First-principles data

* half-Heusler ScPtBi: r²SCAN energy to give off solid Sc 2.42 eV per atom